Simulation summary

formula  space group  case  method  remark  result
ZrSiO4  I41/amd  F on O's site next to Y on Zr's site, charge 0, atom: Y with 7 O at 2.16 to 2.40 Å and 1 F at 2.33 Å, part of the defect  PBEsol ΔSCF on r²SCAN geometries  such values missed their lab check, which had only other elements  Y 3d binding energy minus that of yttrium substituting for zirconium in charge state -1 0.56 eV
Ga at the Σ5 (001) twist GB in bcc Mo  -  substituting on the most compressed Mo site, one solute atom per 0.99 nm²  r2SCAN meta-GGA  this method missed its lab check  E_seg vs. substitutional solute in bulk Mo (E_seg < 0: segregation favored) -0.35 eV
Bi diffusion along the Σ11 (113)[1-10] symmetric tilt grain boundary in fcc Cu  -  -  DFT (PBEsol)  the same calculation in r2SCAN missed its lab check  activation enthalpy of diffusion in the [1-10] direction, including any defect formation enthalpy 1.35 eV; activation enthalpy of diffusion in the [33-2] direction, including any defect formation enthalpy 1.54 eV; minimum activation energy over directions, referenced to bulk diffusion -0.21 eV; difference between grain-boundary and bulk activation energies plus segregation energy (lowest-barrier direction) -0.81 eV
amorphous In-Ga oxide (In:Ga = 1:5)  -  O atom (bonded to 1 In and 2 Ga; 2.98 Å from the defect) at an O vacancy holding one H (charge +1; as H on metal; the missing O was bonded to 4 Ga; nearest metals Ga at 1.9 Å, Ga at 2.1 Å, Ga at 2.5 Å, Ga at 2.7 Å and Ga at 3.0 Å)  r2SCAN meta-GGA  such values missed their lab check; a learned potential made the glass; the structure isn't a minimum in HSE06; includes a lasting rearrangement of the glass  nuclear quadrupole coupling constant C_Q of ¹⁷O 6.74 MHz; quadrupolar asymmetry 0.44